Simulation summary

[HSE06] AgPt3Cu2Al2 [Fmmm] (remark: doubtful: the cell and its end members may not have kept one structure): energy of mixing from Pt2CuAl and Ag2CuAl in the P4/mmm structure = -2.694 meV/atom